Computed values

crystal  system  functional  remark  result
[Co(CH₂N₅)(H₂O)₅]²⁺ + CH₂N₅⁻ = [Co(CH₂N₅)(CH₃N₅)(OH)(H₂O)₃]⁺ + H₂O (aqueous)  ligand, in any protonation state: 5-aminotetrazolate  ωB97M-V/C-PCM//B3LYP-D4 with no outer waters  the same calculation in ωB97M-V/SMD missed its lab check; a ligand is largely a radical, so the oxidation state is only formal  log10 of the complex formation constant at 25 °C 8.1
aqueous equilibrium [Cu(C3H4N2)2]⁺ + C3H4N2 ⇌ [Cu(C3H4N2)3]⁺  ligand, in any protonation state: imidazole  PBE0-D3(BJ)/SMD//B3LYP-D4 with no outer waters  the same calculation in ωB97M-V/SMD missed its lab check; the method's mean absolute error on like measurements is 10.0 log units  log10 of the complex formation constant at 25 °C -1.6
replacement of H₂O in [GeF₂(H₂O)] by F⁻ to form [GeF₃]⁻ in aqueous solution  -  r²SCAN-D4/SMD//B3LYP-D4 with 12 explicit outer waters  the same calculation in ωB97M-V/SMD missed its lab check; the method's mean absolute error on like measurements is 2.9 log units  log10 of the complex formation constant at 25 °C 2.0
the aqueous equilibrium [Cd(C6H4O2)(H2O)3] + C6H4O2²⁻ ⇌ [Cd(C6H4O2)2(H2O)2]²⁻ + H2O  ligand, in any protonation state: catecholate  PBE0-D3(BJ)/SMD//B3LYP-D4 with no outer waters  the same calculation in ωB97M-V/SMD missed its lab check; the method's mean absolute error on like measurements is 10.0 log units  log10 of the complex formation constant at 25 °C 14.2
aqueous equilibrium [Pt(SO4)(H2O)3] + SO4²⁻ ⇌ [Pt(SO4)2(H2O)2]²⁻ + H2O  ligand, in any protonation state: sulfate  PBE0-D3(BJ)/SMD//B3LYP-D4 with 12 explicit outer waters  the same calculation in ωB97M-V/SMD missed its lab check; the method's mean absolute error on like measurements is 3.3 log units  log10 of the complex formation constant at 25 °C 2.6
C₂H₄NO₂⁻ binding to [Ru(C₂H₄NO₂)(H₂O)₄]⁺ in water to give [Ru(C₂H₄NO₂)₂(H₂O)₂] with release of 2 H₂O  ligand, in any protonation state: glycinate  ωB97M-V/SMD//B3LYP-D4 with 12 explicit outer waters  this method missed its lab check; the method's mean absolute error on like measurements is 2.5 log units  log10 of the complex formation constant at 25 °C 11.5; standard Gibbs free energy of reaction at 25 °C -65.6 kJ mol⁻¹
ligand exchange reaction [Mn(C₃H₄N₂)(H₂O)₅]²⁺ + C₃H₄N₂ → [Mn(C₃H₄N₂)₂(H₂O)₄]²⁺ + H₂O in water  ligand, in any protonation state: pyrazole  r²SCAN-D4/SMD//B3LYP-D4 with 12 explicit outer waters  the same calculation in ωB97M-V/SMD missed its lab check; the method's mean absolute error on like measurements is 2.9 log units  log10 of the complex formation constant at 25 °C -0.6
ligand substitution reaction [Ir(H₂O)₆]³⁺ + C₃H₄N₂ → [Ir(C₃H₄N₂)(H₂O)₅]³⁺ + H₂O in water  ligand, in any protonation state: pyrazole  ωB97M-V/SMD//B3LYP-D4 with no outer waters  this method missed its lab check; the method's mean absolute error on like measurements is 9.3 log units  log10 of the complex formation constant at 25 °C 11.7; standard Gibbs free energy of reaction at 25 °C -66.6 kJ mol⁻¹
aqueous equilibrium [Ce(H2O)8]³⁺ + C2F3O2⁻ ⇌ [Ce(C2F3O2)(H2O)8]²⁺  ligand, in any protonation state: trifluoroacetate  ωB97M-V/C-PCM//B3LYP-D4 with no outer waters  the same calculation in ωB97M-V/SMD missed its lab check  log10 of the complex formation constant at 25 °C 8.4
the aqueous equilibrium [Au(CH2N5)(H2O)] + CH2N5⁻ ⇌ [Au(CH2N5)2]⁻ + H2O  ligand, in any protonation state: 5-aminotetrazolate  r²SCAN-D4/SMD//B3LYP-D4 with 12 explicit outer waters  the same calculation in ωB97M-V/SMD missed its lab check; the method's mean absolute error on like measurements is 2.9 log units  log10 of the complex formation constant at 25 °C 6.3
binding of C₂O₄²⁻ to [Cd(C₂O₄)(H₂O)₄] in water to give [Cd(C₂O₄)₂(H₂O)₂]²⁻ and 2 H₂O  ligand, in any protonation state: oxalate  DLPNO-CCSD(T)/CBS//B3LYP-D4 plus ωB97M-V/SMD solvation with no outer waters  the same calculation in ωB97M-V/SMD missed its lab check; the method's mean absolute error on like measurements is 9.5 log units  log10 of the complex formation constant at 25 °C 10.2
formation of [Ti(H₂PO₄)(OH)(H₂O)₄]⁺ and H₂O from [Ti(H₂O)₆]³⁺ and HPO₄²⁻ in aqueous solution  ligand, in any protonation state: phosphate  ωB97M-V/SMD//B3LYP-D4 with no outer waters  this method missed its lab check; the method's mean absolute error on like measurements is 9.3 log units  log10 of the complex formation constant at 25 °C 25.4; standard Gibbs free energy of reaction at 25 °C -144.8 kJ mol⁻¹
ligand exchange [Au(C₃H₄N₂)(H₂O)]⁺ + C₃H₄N₂ → [Au(C₃H₄N₂)₂]⁺ + H₂O in water  ligand, in any protonation state: pyrazole  r²SCAN-D4/SMD//B3LYP-D4 with no outer waters  the same calculation in ωB97M-V/SMD missed its lab check; the method's mean absolute error on like measurements is 10.1 log units  log10 of the complex formation constant at 25 °C 9.7
displacement of 2 H₂O from aqueous [V(H₂O)₆]³⁺ by one C₂O₄²⁻ ion to form [V(C₂O₄)(H₂O)₄]⁺  ligand, in any protonation state: oxalate  r²SCAN-D4/SMD//B3LYP-D4 with 12 explicit outer waters  the same calculation in ωB97M-V/SMD missed its lab check; the method's mean absolute error on like measurements is 2.9 log units  log10 of the complex formation constant at 25 °C 9.9
ligand substitution reaction [Au(C₃H₄N₂)(H₂O)₃]³⁺ + C₃H₄N₂ → [Au(C₃H₄N₂)₂(H₂O)₂]³⁺ + H₂O in water  ligand, in any protonation state: imidazole  r²SCAN-D4/SMD//B3LYP-D4 with 12 explicit outer waters  the same calculation in ωB97M-V/SMD missed its lab check; the method's mean absolute error on like measurements is 2.9 log units  log10 of the complex formation constant at 25 °C 8.5
ligand exchange [Bi(NO₃)(H₂O)₇]²⁺ + NO₃⁻ ⇄ [Bi(NO₃)₂(H₂O)₄]⁺ + 3 H₂O in aqueous medium  ligand, in any protonation state: nitrate  r²SCAN-D4/SMD//B3LYP-D4 with 12 explicit outer waters  the same calculation in ωB97M-V/SMD missed its lab check; the method's mean absolute error on like measurements is 2.9 log units; a species often fell apart among outer waters; a structure keeps a stray imaginary mode  log10 of the complex formation constant at 25 °C 3.2